Simulation summary

Compound & Space group & System & Theory & Remark & Formation enthalpy [eV] \\
\hline
Pb7S3SeTe3 & Cm & neutral Pb vacancy (site 6 of 7), 42-atom cell, from the pure elements & MACE-MPA-0 (machine-learned potential) & - & 1.26 \\
NbMo$_{5}$Pt$_{2}$ & P$\bar{4}$m2 & neutral Nb vacancy defect, 32-atom supercell, elemental reference states & DFT-HSE06 & doubtful: it includes the strain energy of another functional's geometry & 3.28 \\
SrRhGa$_{6}$ & P4/mmm & neutral Rh self-interstitial, 32-atom supercell, elemental reference states & DFT-PBEsol & - & -0.67 \\
TaSn$_{2}$ & I4/mcm & neutral Ta on the Sn site, supercell size: 24 atoms, chemical potential limit: Sn-rich & DFT-PBEsol & - & 1.54 \\
Li$_{2}$CrF$_{6}$ & P4$_{2}$/mnm & neutral Li vacancy defect, 36-atom supercell, elemental reference states & DFT-PBEsol & - & 4.92 \\
TiNb5Al2C4 & P-3m1 & neutral Nb-on-Ti antisite, 48-atom cell, from the pure elements & SG4 & doubtful: it includes the strain energy of another functional's geometry & 0.38 \\
InGaAl4As6 & P3m1 & neutral As vacancy (site 3 of 6), 48-atom cell, from the pure elements & mBEEF & doubtful: it includes the strain energy of another functional's geometry & 4.55 \\
Mg$_{14}$CuAl & P$\bar{6}$m2 & neutral Mg vacancy defect (next to 2 Al and 10 Mg), 48-atom supercell, elemental reference states & DFT (LDA) & doubtful: it includes the strain energy of another functional's geometry & 1.04 \\
SnGe$_{3}$Si$_{2}$N$_{8}$ & C2/m & neutral Si on the Ge site (6-fold site), 28-atom supercell, elemental reference states & MACE-MPA-0 (machine-learned potential) & - & -2.38 \\
weberite (Na$_{2}$MgAlF$_{7}$) & - & neutral F vacancy defect (next to 2 Mg), 44-atom supercell, elemental reference states & DFT-r2SCAN & - & 7.03 \\
Ba$_{2}$CdSb$_{2}$ & Cmc2$_{1}$ & neutral Ba self-interstitial, 30-atom supercell, elemental reference states & SCAN+rVV10 & doubtful: it includes the strain energy of another functional's geometry & 0.90 \\
NiAu$_{4}$Cu$_{2}$ & I4/mmm & neutral Au on the Ni site, 28-atom supercell, elemental reference states & DFT-PBEsol & - & 0.25 \\
Ta2O5 & Cmmm & neutral Au interstitial, 28-atom cell, from the pure elements & DFT-HSE06 & doubtful: it includes the strain energy of another functional's geometry & 3.97 \\
YRhAu$_{2}$ & I$\bar{4}$m2 & neutral Y on the Au site (site 2 of 2), 32-atom supercell, elemental reference states & SevenNet-0 (machine-learned potential) & - & -0.19 \\
K3YCl6 & R-3 & neutral Cl interstitial, 30-atom cell, from the pure elements & r2SCAN+rVV10 & doubtful: it includes the strain energy of another functional's geometry & 0.43 \\
Y$_{5}$Rh$_{2}$Sn & Fmmm & neutral Y vacancy defect (site 2 of 3), 32-atom supercell, elemental reference states & DFT-HSE06 & doubtful: it includes the strain energy of another functional's geometry & 2.16 \\